Computed values

trigonal Y₃PTe₂(101̄0) slab [No. 164], thickness t = 3.6 Å
functional: DFT-PBEsol
WF: 4.1 eV

monoclinic Hf₂TeSeH₂I₂ [No. 6]
functional: HSE06+D3
computed Eg: 2.2 eV

BaBi2O6 [P-31m], (11-20) surface, 11.2 Å film
functional: mBEEF
computed minimum vertical band gap: 1.616 eV
measured: bulk BaBi2O6 (P-31m): optical gap = 2.6 eV (diffuse reflectance)

hexagonal Hf₃RhCo₂Al₃(101̄0) slab [No. 189], thickness t = 11.9 Å
functional: DFT (r2SCAN)
average nearest-neighbor distance ⟨dNN⟩: 2.522 angstrom
slab thickness between the outermost nuclei: 10.52 angstrom
minimum distance between any two atoms: 2.463 angstrom

cubic TaCoSi [No. 216], Mo_Ta defect, 1 of 8 replaced
functional: DFT-PBEsol
substitution energy E_sub: 1.4 eV

monoclinic PtSSe [No. 8]
functional: r²SCAN+D3(BJ)
computed minimum vertical band gap: 0.283 eV

rhombohedral Rb₂HfCl₆(0001) slab [No. 148], thickness t = 11.6 Å
functional: N12-SX
computed Eg: 5.7 eV

tetragonal Y₂Pt₉Sb [No. 123], Lu_Y defect, 1 of 4 replaced
functional: AM05
density of states within about 0.4 eV of the Fermi energy: 0.513 states/eV per atom